- ScTe (space group #129): r2SCAN+rVV10 E_f -1.30 eV atom⁻¹
- Ta3WRu2 (space group #74): r2SCAN meta-GGA E_f -0.35 eV atom⁻¹
- Ba4BiSbO (space group #107): r2SCAN+rVV10 E_f -1.77 eV atom⁻¹
- BaP3NO11 (space group P21/c): r2SCAN meta-GGA E_f -2.00 eV atom⁻¹